{"compound": "Hf2Nb2CN3", "space_group": "P2/m", "system": "(110) surface, 10.7 Å film", "method": "r²SCAN", "E_vac − EF [eV]": 3.7}
{"compound": "intermetallic CoGa₂Al₆", "space_group": "Immm", "system": "(001) slab, t_film = 6.2 Å", "method": "r²SCAN+rVV10", "E_vac − EF [eV]": 4.5}
{"compound": "Pd4Au4Bi", "system": "(100) film, about 9 Å thick (on the ordered crystal's own axes), with Cd for the outermost Au", "method": "LDA", "E_vac − EF [eV]": 4.5}
{"compound": "intermetallic MgSc₄Al₅", "space_group": "P4/mmm", "system": "(101) slab, t_film = 9.3 Å", "method": "SOGGA", "E_vac − EF [eV]": 3.6}
{"compound": "BaCuAlSi2", "space_group": "I-4m2", "system": "(100) surface, 4.3 Å film", "method": "vdW-DF3-opt1", "E_vac − EF [eV]": 3.2}
{"compound": "La5Cu4Zn", "space_group": "P4/mmm", "system": "(101) surface, 7.1 Å film", "method": "HSE", "E_vac − EF [eV]": 3.2}
{"compound": "nickel tin antimonide (Ni₂SnSb)", "space_group": "P6̄m2", "system": "(112̄0) slab, t_film = 9.8 Å", "method": "HSE12s", "E_vac − EF [eV]": 4.8}
{"compound": "zirconium niobium antimonide (ZrNbSb)", "space_group": "Pnma", "system": "(100) slab, t_film = 11.0 Å", "method": "GGA-PBEsol", "E_vac − EF [eV]": 3.2}
{"compound": "barium germanide (Ba₃Ge₄)", "space_group": "Immm", "system": "(100) slab, t_film = 6.4 Å", "method": "HSE", "E_vac − EF [eV]": 2.8}
{"compound": "alpha′-Ag₃In", "system": "(311) slab, t_film = 3.7 Å", "method": "GGA-PBEsol", "E_vac − EF [eV]": 4.2}
{"compound": "ordered Mg₀.₂Zn₀.₈Zr", "space_group": "P4/mmm", "system": "(101) slab, t_film = 9.7 Å", "method": "r²SCAN", "E_vac − EF [eV]": 3.9}
{"compound": "barium calcium antimonide (BaCaSb)", "space_group": "P4/nmm", "system": "(101) slab, t_film = 12.9 Å", "method": "HSE12s", "E_vac − EF [eV]": 3.2}
{"compound": "monoclinic tungsten diphosphide", "system": "(110) slab, t_film = 8.7 Å", "method": "r²SCAN", "E_vac − EF [eV]": 5.0}
{"compound": "intermetallic ScRu₂Bi", "system": "film, in (110) orientation,, thickness ≈ 9 Å, Fe substituted for the outermost Ru", "method": "GGA-PBEsol", "E_vac − EF [eV]": 3.6}
{"compound": "rhodium platinum germanide (RhPtGe)", "space_group": "F4̄3m", "system": "(110) slab, t_film = 10.1 Å", "method": "LDA", "E_vac − EF [eV]": 5.2}
{"compound": "intermetallic Ti₃FeRh₂", "space_group": "P4/mmm", "system": "(101) slab, t_film = 8.4 Å", "method": "GGA-PBEsol", "E_vac − EF [eV]": 3.7}
{"compound": "half-Heusler ScPtSn", "system": "(110) slab, t_film = 11.2 Å", "method": "HSE", "E_vac − EF [eV]": 3.9}
{"compound": "scandium gold germanide (Sc₄Au₃Ge)", "space_group": "R3̄m", "system": "(101̄0) slab, t_film = 5.5 Å", "method": "r²SCAN", "E_vac − EF [eV]": 3.6}
{"compound": "intermetallic Sr₂Cu", "space_group": "Pnma", "system": "(010) slab, t_film = 8.6 Å", "method": "HISS", "E_vac − EF [eV]": 2.7}
{"compound": "intermetallic Ca₂Pt₂Cd", "space_group": "Immm", "system": "(010) slab, t_film = 8.7 Å", "method": "BEEF-vdW", "E_vac − EF [eV]": 3.6}
{"compound": "L12 TiPd₃", "space_group": "Pm3̄m", "system": "(311) slab, t_film = 5.8 Å", "method": "LDA", "E_vac − EF [eV]": 4.5}
{"compound": "intermetallic ZrPdAg", "space_group": "P6₃/mmc", "system": "(101̄0) slab, t_film = 12.3 Å", "method": "r²SCAN+SOC", "E_vac − EF [eV]": 3.3}
{"compound": "intermetallic WIr", "space_group": "P4/mmm", "system": "(110) slab, t_film = 11.7 Å", "method": "HSE", "E_vac − EF [eV]": 4.8}
{"compound": "intermetallic RhZn₂Ga", "space_group": "P6₃/mmc", "system": "(0001) slab, t_film = 7.9 Å", "method": "r²SCAN+D3(BJ)", "E_vac − EF [eV]": 4.3}